DFT results

crystal; symmetry; case; method; remark; result
pre-reactive complex for gas-phase ligand exchange between InCl3 and SiH(CH3)3 to form InHCl2 and SiCl(CH3)3; -; singlet state; ωB97M-V//ωB97X-D3(BJ); not checked against measurements; enthalpy at 298 K relative to the separated reactants -51.7 kJ/mol
carbon; Fd-3m, #227; point defect Au_{C}, charge -1, spin 1, about C3v symmetry, nucleus: Au with 6 C at 1.89 to 2.54 Å, part of the defect and with the most spin; HSE; -; "net spin on the atom (in its Voronoi cell) 0.481 electrons; net s spin on the atom (in its PAW sphere) -0.008 electrons; net p spin on the atom (in its PAW sphere) 0.283 electrons; net d spin on the atom (in its PAW sphere) 0.288 electrons"
initially clean amorphous Al2O3 after adsorption of 7.2 HCl/nm²; -; surface unit cell of 1.11 nm²; r2SCAN+rVV10; "a rebuilt layer, which a real surface needn't reach; from a provisional projection; one patch of a glass that a learned potential made"; mean ICOHP of the intact back bonds to Al before the modification (surface O bonded to 1 H of the added atoms) -5.62 eV
the product complex of the gas-phase ligand exchange RuOF4 + GeH4 → RuH(O)F3 + GeH3F; -; singlet; PW6B95-D3(BJ)//ωB97X-D3(BJ) (ωB97X-V for some structures); not checked against measurements; enthalpy at 298 K relative to the separated reactants -128.3 kJ/mol
a-Si2N2O carrying 1.7 NH2, 3.4 OH and 3.4 NH groups per square nanometre; -; Hf atom (bonded to 4 I, and to O of the surface) of intact adsorbed HfI4, surface coverage 0.85 nm⁻²; r2SCAN+rVV10; "one small patch, and a learned potential made the glass; the surface is metastable, as it has a lower form; a bond of the surface opens"; "shortest bond length Hf-I 2.74 Å; longest bond length Hf-I 2.81 Å; bond length Hf-O (to the surface) 2.03 Å; height above the adsorbate-free surface's top heavy atom 1.7 Å"
H-capped 4H-SiC(11-20); -; neutral P atom on C's site, 1.07 nm² surface cell; r2SCAN+rVV10; -; "mean length of the P atom's bonds to the host (in the top atomic layer) 2.27 Å; mean length of the P atom's bonds to the host (in the second atomic layer) 2.22 Å; mean length of the P atom's bonds to the host (in the third atomic layer) 2.17 Å; mean length of the P atom's bonds to the host (in the fourth atomic layer) 2.17 Å; mean length of the P atom's bonds to the host (in the fifth atomic layer) 2.17 Å; mean length of the P atom's bonds to the host (in the top atomic layer, without that site's H) 2.22 Å"
BAs (space group F-43m) doped with Zn to 1.1×10²¹ cm⁻³ (3.12% substitution of B); -; periodic charge-neutral doping, pristine r2SCAN lattice constants, SOC not included; TASK on r2SCAN geometries; the same calculation in HSE06 missed its lab check; "optical effective mass (undoped host with as many holes in rigid bands) 0.311 m_e; unscreened plasma energy (undoped host with as many holes in rigid bands) 2.25 eV"
Cl-covered Ge(001)-2×1; -; "reaction AsH3(g) + Cl* → AsH2* + HCl(g) (exchange with a surface group; the two bonds swap partners) at a surface Ge atom, surface cell area 2.56 nm²"; r2SCAN+rVV10; -; length of the new As-Ge bond in the product 2.43 Å